At the B3LYP-D4/C-PCM with 12 explicit outer waters level, [Mn(NH3)2(H2O)4]²⁺ dissolved in water (octahedral, sextet) shows a mean bond length from Mn to ammonia of 2.252 Å, a mean bond length from Mn to water of 2.254 Å, a number of hydrogen bonds donated to the outer waters of 8 and a number of hydrogen bonds accepted from the outer waters of 2.